DFT results

| Compound | Symmetry | Theory | Remark | Result |
|---|---|---|---|---|
| AlB5N6 | Amm2 | PBE+D3 | - | calculated band gap 2.5 eV |
| Ti2Fe4SnC | R-3m | PET-OMat-S (machine-learned potential) | without LO-TO splitting | top zone-centre optical mode 513 cm-1 |